| compound | symmetry | functional | remark | ΔE relative to the rutile structure [meV atom⁻¹] |
|---|---|---|---|---|
| BiO2 | Fm-3m | HSE | doubtful: it includes the strain energy of another functional's geometry | 148.9 |